Calculated properties

ScAlO3 [R3c]; DFT-r2SCAN; max. k_t²: 14.9 %; maximum longitudinal piezoelectric strain coefficient: 10.1 pC/N; largest e33 over all crystal orientations: 2.56 C/m2; maximum e31,f: 0.63 C/m2; maximum piezoelectric voltage constant g33: 60.3 mV m/N; maximum energy harvesting figure of merit e31,f²/ε: 2.9 GPa
Al13ScN14 [P3, No. 143]; DFT-r2SCAN; max. k_t²: 8.6 %; maximum longitudinal piezoelectric strain coefficient: 6.5 pC/N; largest e33 over all crystal orientations: 1.69 C/m2; maximum e31,f: 1.17 C/m2; maximum piezoelectric voltage constant g33: 64.3 mV m/N; maximum energy harvesting figure of merit e31,f²/ε: 14.4 GPa
TiTl5F9 [Pmc2_1, No. 26]; DFT-r2SCAN; max. k_t²: 0.6 %; maximum longitudinal piezoelectric strain coefficient: 7.0 pC/N; largest e33 over all crystal orientations: 0.23 C/m2; maximum e31,f: 0.39 C/m2; maximum piezoelectric voltage constant g33: 36.5 mV m/N; maximum energy harvesting figure of merit e31,f²/ε: 0.8 GPa
BaO3 [Aea2, No. 41]; DFT-r2SCAN; max. k_t²: 7.0 %; maximum longitudinal piezoelectric strain coefficient: 12.5 pC/N; largest e33 over all crystal orientations: 0.60 C/m2; maximum e31,f: 0.72 C/m2; maximum piezoelectric voltage constant g33: 167.2 mV m/N; maximum energy harvesting figure of merit e31,f²/ε: 7.6 GPa
Zn8N8H16ClF7 [P1, No. 1]; DFT-r2SCAN; max. k_t²: 28.1 %; maximum longitudinal piezoelectric strain coefficient: 34.3 pC/N; largest e33 over all crystal orientations: 0.56 C/m2; maximum e31,f: 0.22 C/m2; maximum piezoelectric voltage constant g33: 612.2 mV m/N; maximum energy harvesting figure of merit e31,f²/ε: 0.9 GPa
Na2SnGeI3Br3 [R3]; r2SCAN+rVV10; max. k_t²: 44.4 %; maximum longitudinal piezoelectric strain coefficient: 65.4 pC/N; largest e33 over all crystal orientations: 1.07 C/m2; maximum e31,f: 0.33 C/m2; maximum piezoelectric voltage constant g33: 362.7 mV m/N; maximum energy harvesting figure of merit e31,f²/ε: 0.7 GPa
La9Al5S21 [R3]; DFT-r2SCAN; max. k_t²: 9.5 %; maximum longitudinal piezoelectric strain coefficient: 32.3 pC/N; largest e33 over all crystal orientations: 1.09 C/m2; maximum e31,f: 0.91 C/m2; maximum piezoelectric voltage constant g33: 157.8 mV m/N; maximum energy harvesting figure of merit e31,f²/ε: 4.5 GPa
HfAl2MgN4 [Pc, No. 7]; DFT-r2SCAN; max. k_t²: 16.4 %; maximum longitudinal piezoelectric strain coefficient: 16.3 pC/N; largest e33 over all crystal orientations: 2.05 C/m2; maximum e31,f: 1.83 C/m2; maximum piezoelectric voltage constant g33: 117.0 mV m/N; maximum energy harvesting figure of merit e31,f²/ε: 28.3 GPa
MgSiN2 [Pmc2_1, No. 26]; DFT-r2SCAN; max. k_t²: 6.6 %; maximum longitudinal piezoelectric strain coefficient: 5.8 pC/N; largest e33 over all crystal orientations: 1.40 C/m2; maximum e31,f: 1.32 C/m2; maximum piezoelectric voltage constant g33: 62.9 mV m/N; maximum energy harvesting figure of merit e31,f²/ε: 20.3 GPa
SiO2 [Cc, No. 9]; DFT-r2SCAN; max. k_t²: 1.1 %; maximum longitudinal piezoelectric strain coefficient: 2.4 pC/N; largest e33 over all crystal orientations: 0.15 C/m2; maximum e31,f: 0.13 C/m2; maximum piezoelectric voltage constant g33: 69.3 mV m/N; maximum energy harvesting figure of merit e31,f²/ε: 0.5 GPa
Na4CrSbO6 [C2]; r2SCAN+U, with HSE06's ε∞; max. k_t²: 0.4 %; maximum piezoelectric voltage constant g33: 17.2 mV m/N; maximum energy harvesting figure of merit e31,f²/ε: 0.8 GPa; k²_max (thickness-shear mode): 0.5 %
AlBO3 [Cc]; DFT-r2SCAN; max. k_t²: 5.0 %; maximum longitudinal piezoelectric strain coefficient: 7.2 pC/N; largest e33 over all crystal orientations: 0.77 C/m2; maximum e31,f: 1.21 C/m2; maximum piezoelectric voltage constant g33: 113.7 mV m/N; maximum energy harvesting figure of merit e31,f²/ε: 25.0 GPa
TaAlMg2N4 [Pmn2_1, No. 31]; DFT-r2SCAN; max. k_t²: 13.5 %; maximum longitudinal piezoelectric strain coefficient: 15.3 pC/N; largest e33 over all crystal orientations: 1.66 C/m2; maximum e31,f: 1.48 C/m2; maximum piezoelectric voltage constant g33: 121.8 mV m/N; maximum energy harvesting figure of merit e31,f²/ε: 20.1 GPa
WMg3N4 [Pmn2_1, No. 31]; DFT-r2SCAN; max. k_t²: 11.0 %; maximum longitudinal piezoelectric strain coefficient: 14.3 pC/N; largest e33 over all crystal orientations: 1.33 C/m2; maximum e31,f: 1.26 C/m2; maximum piezoelectric voltage constant g33: 127.8 mV m/N; maximum energy harvesting figure of merit e31,f²/ε: 16.1 GPa
Al2ScN3 [Pmn2_1, No. 31]; DFT-r2SCAN; max. k_t²: 18.8 %; maximum longitudinal piezoelectric strain coefficient: 18.7 pC/N; largest e33 over all crystal orientations: 2.77 C/m2; maximum e31,f: 2.47 C/m2; maximum piezoelectric voltage constant g33: 91.1 mV m/N; maximum energy harvesting figure of merit e31,f²/ε: 34.1 GPa
zincblende GaN [F-43m, No. 216]; DFT-r2SCAN; max. k_t²: 0.5 %; maximum longitudinal piezoelectric strain coefficient: 1.3 pC/N; largest e33 over all crystal orientations: 0.41 C/m2; maximum e31,f: 0.36 C/m2; maximum piezoelectric voltage constant g33: 14.4 mV m/N; maximum energy harvesting figure of merit e31,f²/ε: 1.4 GPa
BaC6Te [R3c]; DFT-r2SCAN; max. k_t²: 10.1 %; maximum longitudinal piezoelectric strain coefficient: 27.0 pC/N; largest e33 over all crystal orientations: 1.11 C/m2; maximum e31,f: 0.75 C/m2; maximum piezoelectric voltage constant g33: 244.6 mV m/N; maximum energy harvesting figure of merit e31,f²/ε: 5.3 GPa
Ga2BaSiS6 [P1, No. 1]; DFT-r2SCAN; max. k_t²: 3.9 %; maximum longitudinal piezoelectric strain coefficient: 13.5 pC/N; largest e33 over all crystal orientations: 0.60 C/m2; maximum e31,f: 0.35 C/m2; maximum piezoelectric voltage constant g33: 124.0 mV m/N; maximum energy harvesting figure of merit e31,f²/ε: 1.1 GPa
ordered Na2.5Li0.5AlF6 [R3, No. 146]; DFT-r2SCAN; max. k_t²: 18.7 %; maximum longitudinal piezoelectric strain coefficient: 26.3 pC/N; largest e33 over all crystal orientations: 1.43 C/m2; maximum e31,f: 0.77 C/m2; maximum piezoelectric voltage constant g33: 163.1 mV m/N; maximum energy harvesting figure of merit e31,f²/ε: 3.9 GPa
ordered Sc0.125Al0.875N [Pm, No. 6]; DFT-r2SCAN; max. k_t²: 2.8 %; maximum longitudinal piezoelectric strain coefficient: 3.2 pC/N; largest e33 over all crystal orientations: 0.95 C/m2; maximum e31,f: 0.68 C/m2; maximum piezoelectric voltage constant g33: 37.6 mV m/N; maximum energy harvesting figure of merit e31,f²/ε: 5.8 GPa
chalcopyrite BeSiN2; DFT-r2SCAN; max. k_t²: 0.0 %; maximum longitudinal piezoelectric strain coefficient: 0.2 pC/N; largest e33 over all crystal orientations: 0.11 C/m2; maximum e31,f: 0.11 C/m2; maximum piezoelectric voltage constant g33: 3.0 mV m/N; maximum energy harvesting figure of merit e31,f²/ε: 0.2 GPa
AlGaLaN3 [Cc, No. 9]; DFT-r2SCAN; max. k_t²: 2.8 %; maximum longitudinal piezoelectric strain coefficient: 7.5 pC/N; largest e33 over all crystal orientations: 1.05 C/m2; maximum e31,f: 1.29 C/m2; maximum piezoelectric voltage constant g33: 42.7 mV m/N; maximum energy harvesting figure of merit e31,f²/ε: 10.0 GPa
ZnMg2S3 [Cmc2_1, No. 36]; DFT-r2SCAN; max. k_t²: 3.4 %; maximum longitudinal piezoelectric strain coefficient: 8.0 pC/N; largest e33 over all crystal orientations: 0.49 C/m2; maximum e31,f: 0.44 C/m2; maximum piezoelectric voltage constant g33: 112.9 mV m/N; maximum energy harvesting figure of merit e31,f²/ε: 2.9 GPa
GaMgBaLiS4 [I-4, No. 82]; DFT-r2SCAN; max. k_t²: 1.8 %; maximum longitudinal piezoelectric strain coefficient: 6.6 pC/N; largest e33 over all crystal orientations: 0.34 C/m2; maximum e31,f: 0.50 C/m2; maximum piezoelectric voltage constant g33: 76.6 mV m/N; maximum energy harvesting figure of merit e31,f²/ε: 2.9 GPa
Al3MgGeN5 [Pmn2_1, No. 31]; DFT-r2SCAN; max. k_t²: 6.0 %; maximum longitudinal piezoelectric strain coefficient: 5.1 pC/N; largest e33 over all crystal orientations: 1.34 C/m2; maximum e31,f: 1.00 C/m2; maximum piezoelectric voltage constant g33: 56.1 mV m/N; maximum energy harvesting figure of merit e31,f²/ε: 11.6 GPa
TbFeO3 [R3c]; r2SCAN+U, with HSE06's ε∞; max. k_t²: 25.8 %; maximum piezoelectric voltage constant g33: 88.8 mV m/N; maximum energy harvesting figure of merit e31,f²/ε: 4.4 GPa; k²_max (thickness-shear mode): 10.5 %
TiSc2O5 [Cmc2_1, No. 36]; DFT-r2SCAN; max. k_t²: 0.0 %; maximum longitudinal piezoelectric strain coefficient: 0.8 pC/N; largest e33 over all crystal orientations: 0.13 C/m2; maximum e31,f: 0.22 C/m2; maximum piezoelectric voltage constant g33: 5.5 mV m/N; maximum energy harvesting figure of merit e31,f²/ε: 0.3 GPa
Ba2MoO5 [P212121]; DFT-r2SCAN; max. k_t²: 0.0 %; maximum longitudinal piezoelectric strain coefficient: 0.6 pC/N; largest e33 over all crystal orientations: 0.04 C/m2; maximum e31,f: 0.09 C/m2; maximum piezoelectric voltage constant g33: 3.0 mV m/N; maximum energy harvesting figure of merit e31,f²/ε: 0.1 GPa
rhombohedral KNbO3 [R3m]; DFT-r2SCAN; max. k_t²: 56.2 %; largest e33 over all crystal orientations: 7.37 C/m2; maximum e31,f: 14.82 C/m2; maximum piezoelectric voltage constant g33: 114.0 mV m/N; maximum energy harvesting figure of merit e31,f²/ε: 135.9 GPa; hydrostatic piezoelectric coefficient dh: 21.5 pC/N
LiCaCuSiS4 [Pc]; DFT-r2SCAN; max. k_t²: 7.5 %; maximum longitudinal piezoelectric strain coefficient: 19.6 pC/N; largest e33 over all crystal orientations: 0.79 C/m2; maximum e31,f: 1.14 C/m2; maximum piezoelectric voltage constant g33: 162.1 mV m/N; maximum energy harvesting figure of merit e31,f²/ε: 12.5 GPa
NbBa2SbO6 [R3, No. 146]; DFT-r2SCAN; max. k_t²: 51.0 %; maximum longitudinal piezoelectric strain coefficient: 64.0 pC/N; largest e33 over all crystal orientations: 2.73 C/m2; maximum e31,f: 1.29 C/m2; maximum piezoelectric voltage constant g33: 205.9 mV m/N; maximum energy harvesting figure of merit e31,f²/ε: 5.5 GPa
Al2YN3 [Cmc2_1, No. 36]; DFT-r2SCAN; max. k_t²: 6.0 %; maximum longitudinal piezoelectric strain coefficient: 8.9 pC/N; largest e33 over all crystal orientations: 1.66 C/m2; maximum e31,f: 1.56 C/m2; maximum piezoelectric voltage constant g33: 53.0 mV m/N; maximum energy harvesting figure of merit e31,f²/ε: 15.7 GPa